Calculated properties

At the binary-encounter-Bethe (BEB) theory on G0W0 levels//ωB97X-D3(BJ) level, gaseous POCl (name: chlorooxophosphorus) (remark: not checked against measurements) shows a k<sub>iz</sub> (Maxwellian, T<sub>e</sub> = 2 eV) of 1.1e-16 m³/s, a k<sub>iz</sub> (Maxwellian, T<sub>e</sub> = 3 eV) of 1.1e-15 m³/s, a k<sub>iz</sub> (Maxwellian, T<sub>e</sub> = 5 eV) of 8.6e-15 m³/s and a k<sub>iz</sub> (Maxwellian, T<sub>e</sub> = 10 eV) of 5e-14 m³/s.
At the transition-state theory on ωB97M-V//r²SCAN+rVV10 level, the reaction O-Cu(acac)* + H2 → O-CuH* + Hacac (co-reactant's ligand exchange; following O-H* + Cu(acac)2 → O-Cu(acac)* + Hacac; the grafted Cu is bonded to one O of the surface) on α-cristobalite SiO<sub>2</sub>(101) terminated by 4.9 non-geminal single silanol groups per nm² (A = 1.63 nm² per surface cell) (remark: r2SCAN+rVV10 missed its lab check on barriers; the products lie above the transition state) shows a log10 of the number of barrier crossings per second per free site from the gas at 1 Torr, 100 °C of -13.9, a log10 of the number of barrier crossings per second per free site from the gas at 1 Torr, 200 °C of -10.3, a log10 of the number of barrier crossings per second per free site from the gas at 1 Torr, 300 °C of -7.9 and a log10 of the number of barrier crossings per second per free site from the gas at 1 Torr, 400 °C of -6.2.
At the r²SCAN+rVV10 level, a surface Au atom (bonded to 9 Au, and to Cl of the adsorbate; level with the adsorbate-free surface's top heavy atom; one of 3 alike) beside the adsorbed product of the step TiCl4 → TiCl3* + Cl* on pristine Au(111) (coverage 0.86 × 10¹⁴ cm⁻²) (remark: the real surface's full reconstruction is left out; the product may have lower forms) shows a minimum bond distance r<sub>min</sub>(Au–Au) of 2.80 Å, a d<sub>max</sub>(Au–Au) of 3.20 Å and a surface–adsorbate Au–Cl bond length of 2.64 Å.
According to DD-r²SCAN, the complex formed by a C substitutional on N and a S substitutional on N in c-BN (lowest-energy configuration for each charge state) (remark: not checked against measurements) has a lowest principal elastic dipole moment at charge 0 (positive sign: defect expands the lattice) of 27.4 eV, a second-largest principal component of the elastic dipole tensor for charge state 0 (positive if the defect expands the lattice) of 28.1 eV and a P<sub>1</sub> in the 0 charge state (elastic dipole principal values ordered P<sub>1</sub> ≥ P<sub>2</sub> ≥ P<sub>3</sub>, positive for dilatation of the crystal) of 28.4 eV.
According to binary-encounter-Bethe (BEB) theory on Hartree-Fock orbitals with an ωB97M-V threshold, gaseous BH3(PMe3) (name: trihydrido(trimethylphosphine)boron) (remark: this method missed its lab check) has a peak electron-impact TICS of 15.0 Å².
According to PBEsol on HSE06 geometries, the complex formed by a Mg substitutional on Si and the F interstitial in 4H-SiC (4H polytype, charge +1, spin 1, on the quasi-cubic site of Si, about Cs symmetry, nucleus: C with 3 Si at 1.83 to 1.85 Å and 1 Mg at 2.03 Å, 3.59 Å from the atom with the most spin) has an A<sub>iso</sub>(¹³C) of 7.61 MHz, an axial component b of the carbon-13 hyperfine tensor (A∥ = a + 2b) of 11.2 MHz and a net spin within the atom's Voronoi cell of 0.237 electrons.
According to r²SCAN+rVV10, a ferroelectric Pca2_1 Hf<sub>0.5</sub>Zr<sub>0.5</sub>O<sub>2</sub>(001) film sandwiched between Mo(110) electrodes under short-circuit conditions (8 cation planes thick, ordered alloy, bcc Mo strained to fit the film, single domain, polarization counted from cubic fluorite, with Ge in place of all the outermost cations at its top interface, polarized away from the top interface) (remark: not checked against measurements; an interface reacted; the film became distorted at an interface) has a change in the top electron barrier on going from the stoichiometric to the off-stoichiometric interface of 1.15 eV.
According to r²SCAN+rVV10 on rescaled rev-vdW-DF2 geometries, H in place of one Ru atom 2.1 Å below the Al/Ru-terminated RuAl(110) surface (H sits at the side of the vacancy, whose formation is included) (remark: the same calculation in rev-vdW-DF2 missed its lab check on pure metals; the slab may have a lower magnetic state) has a ΔE<sub>sub</sub> for H replacing Ru, gas-phase ½ H<sub>2</sub> and solid Ru references of 1.24 eV and an energy of the impurity at this site relative to the same kind of site 4.2 Å deep (negative means more stable here) of -0.47 eV.
At the harmonic transition-state theory on RPBE//rev-vdW-DF2 level, the surface reaction CH<sub>3</sub>CH<sub>2</sub>I* → CH<sub>2</sub>CH<sub>2</sub>I* + H* on the (111) face of iridium at an initial methylcyclopentadienyl (MeCp) coverage of 1.9 nm⁻² (in-plane cell area 1.61 nm²) (remark: further bonds break past the saddle) shows a log10(k<sub>rev</sub>/s⁻¹) at 300 °C, per site at unit coverages of 11.8.
According to r²SCAN, an additional rhodium atom in the amorphous Ta<sub>2</sub>O<sub>5</sub> matrix (charge q = +1, E<sub>F</sub> − E<sub>VBM</sub> = E<sub>g</sub>/2, mean of the per-cell minimum-energy sites) (remark: not checked against measurements; a learned potential made the glass) has a solution energy relative to bulk Rh of 1.38 eV and a solution energy (atomic Rh reference) of -4.03 eV.
At the PBEsol on HSE06 geometries level, interstitial N in wurtzite ZnO (P63mc) (charge 0, spin 1/2, about Cs symmetry, nucleus: Zn with 4 O at 1.93 to 1.97 Å, 2.69 Å from the atom with the most spin, mean of 2 alike) shows a C<sub>Q</sub>(⁶⁷Zn) of 26.6 MHz and a net spin within the atom's Voronoi cell of 0.019 electrons.
At the HSE06 level, a Pt substitutional on La in rhombohedral AlLaO<sub>3</sub> (using elemental reference phases for the atomic chemical potentials) (remark: a hybrid suits this metal reservoir poorly; not checked against measurements) shows a defect formation energy with E<sub>F</sub> halfway between the VBM and CBM of 10.61 eV, a preferred defect charge q with the electron chemical potential at mid-gap of -1 e, a defect formation energy ΔH<sub>D</sub>,q (q = +3, E<sub>F</sub> = E<sub>V</sub>) of 7.77 eV, a defect formation energy ΔH<sub>D</sub>,q (q = +1, E<sub>F</sub> = E<sub>V</sub>) of 9.43 eV, a defect formation energy ΔH<sub>D</sub>,q (q = 0, E<sub>F</sub> = E<sub>V</sub>) of 10.85 eV and a defect formation energy ΔH<sub>D</sub>,q (q = -1, E<sub>F</sub> = E<sub>V</sub>) of 13.35 eV.